Computed values

DFT (r2SCAN) run on Rh5Ge2Si [Pbam] finished: lattice parameter a = 5.451 Å, b lattice parameter = 10.33 Å, c-axis lattice parameter = 3.923 Å
DFT (LDA) run on PdF5 [C2/c], neutral Pd vacancy, 36-atom cell finished: electronic DOS in a window of about ±0.4 eV centered on the Fermi energy = 0.897 states/eV per atom
r2SCAN+D3(BJ) run on orthorhombic ScLaO₃, selenium substituting for oxygen (4-fold site), 1 out of 24 finished: substitution energy E_sub = 5.22 eV
r2SCAN+rVV10 run on (110)-oriented cubic CrNaCs₂F₆ surface [No. 225], 6.1 Å thick film finished: magnetic moment per atom = 0.30 μB/atom
OFR2 run on trigonal PdScP [No. 157], neutral scandium antisite on the palladium site, 27 atoms per supercell finished: electronic DOS in a window of about ±0.4 eV centered on the Fermi energy = 0.398 states/eV per atom
MACE-MPA-0 (machine-learned potential) run on LaRuFeP2 [I-4m2] finished: volume = 16.7 Å³/atom
BEEF-vdW run on EuMg₂, (101̄0) surface slab, thickness ≈ 11 Å, Ca substituted for the outermost Eu finished: work function = 3.22 eV
TPSS run on (100)-oriented orthorhombic SnPb₂S₃ surface [No. 71], 4.1 Å thick film finished: CBM depth below vacuum = 3.04 eV